Simulation summary

We ran r²SCAN on Nb2Pd9Ga (P4/mmm) and found that its abs(CQ) for Ga is 1.36 MHz and its highest-frequency Ga NQR line is 0.680 MHz. We ran r²SCAN+U on tetragonal indium vanadium fluoride (In2VF4) (I4/mmm) and found that its abs(CQ) for V is 1.10 MHz and its highest-frequency V NQR line is 0.235 MHz. We ran r²SCAN+rVV10 on monoclinic C10H10Br4MnN2 (C2/c) and found that its abs(CQ) for Mn is 7.96 MHz and its highest-frequency Mn NQR line is 2.33 MHz. When tetragonal Sc2CuAu2ZnAl2 (P-4m2) is calculated with r²SCAN, the abs(CQ) for Cu is 1.04 MHz, the highest-frequency Cu NQR line is 0.522 MHz, the main component Vzz of the EFG tensor at Zn is 0.17 ×10²¹ V/m², the zinc electric field gradient (EFG) asymmetry parameter is 0.00, the abs(CQ) for Zn is 0.490 MHz and the highest-frequency Zn NQR line is 0.147 MHz.